According to DFT (PBEsol), Ta2ZrNbSi3Ge (space group Pm) (2 + 2 superlattice) has a Nb–neighbour distance averaged over the 12 closest atoms of 2.897 Å and a Zr–neighbour distance averaged over the 12 closest atoms of 2.943 Å.

At the HSE06 hybrid DFT level, a freestanding sheet of zirconium disulphide (ZrS2) shows a valence band maximum below the vacuum level of 7.05 eV.

According to PBEsol+D3(BJ), a freestanding sheet of ordered In0.5Ga0.5Se (parallel bilayer, Se-on-Ga stacking) (remark: doubtful) has an electron affinity (EA) of 4.29 eV.

At the WC level, a sheet of VTe2 (remark: doubtful: the gap is so narrow that the bands may be crossed or inverted) shows a calculated VBM–CBM gap of 0.13 eV.